Computed values

Ag3CuS2 (space group I4_1/a) by PBEsol+D3(BJ) => conduction-band effective mass 0.47 m0
Sc3CrHf3N8 (space group R-3m) by PBEsol+DMFT => largest lasting magnetic moment of any d shell in the paramagnetic regime 2.692 μB, largest instantaneous d-shell magnetic moment 2.989 μB
WRu3 (space group Imm2), -4.5% axial strain along [001] at fixed cross-section by GAM => electronic density of states near the Fermi level (within about 0.2 eV) 0.807 states/eV per atom, mean Fermi speed 4.560 10⁵ m/s
NiCo6Ag (space group P4/mmm) by HSE06 => magnetic moment 1.57 μB per atom
La2Fe4RhB4 (space group Fmmm) by MACE-MPA-0 (machine-learned potential) => lowest Γ-point phonon frequency excluding acoustic modes (imaginary reported as negative) 79.01 1/cm
GaIn5As3Sb3 (space group Pmm2), +3.6% axial strain along [100] at fixed cross-section by r²SCAN0 => theoretical smallest direct gap 0.889 eV
RuNiPt6 (space group I4/mmm) by MACE-MPA-0 (machine-learned potential) => formation energy per atom -0.02 eV per atom
Ni3Cu (space group Pmmn) by r2SCAN => D_calc 9.264 g cm⁻³, mean nearest-neighbour distance 2.456 angstrom, a-axis length 4.075 angstrom, unit cell dimension b 4.955 angstrom, c 4.254 angstrom, average distance from the Ni site to its 12 nearest neighbors 2.476 angstrom